Simulation summary

Calculations on HfO2 (polar orthorhombic, No. 29) doped with Ca and Nb on 3.12% and 6.25% of the cation sites respectively (0 GPa, Hf29Nb2CaO64 quasirandom supercell, single configuration) with r²SCAN+rVV10 yield a Nb effective coordination number of 6.6, an average length of bonds to Nb of 2.048 angstrom, a Hf effective coordination number of 6.7, an average length of bonds to Hf of 2.130 angstrom, a Ca effective coordination number of 6.8 and an average length of bonds to Ca of 2.291 angstrom.
Calculations on antipolar Pbca ZrO2 co-doped with 12.5% Nb on the cation sublattice and 6.25% N on the anion sublattice (0 GPa, Zr28Nb4O60N4 quasirandom supercell, single configuration) with r²SCAN+rVV10 yield a Nb effective coordination number of 6.6, an average length of bonds to Nb of 2.077 angstrom, a Zr effective coordination number of 6.8, an average length of bonds to Zr of 2.150 angstrom, a N effective coordination number of 3.8 and an average length of bonds to N of 2.104 angstrom.
With r²SCAN+rVV10, we obtain for niobium and nitrogen co-doped monoclinic HfO2 (P21/c) with cation-site and anion-site dopant fractions of 6.25% and 3.12% respectively (0 GPa, Hf30Nb2O62N2 quasirandom supercell, single configuration) a Nb effective coordination number of 6.3, an average length of bonds to Nb of 2.054 angstrom, a Hf effective coordination number of 6.7, an average length of bonds to Hf of 2.126 angstrom, an O effective coordination number of 3.4 and an average length of bonds to O of 2.123 angstrom.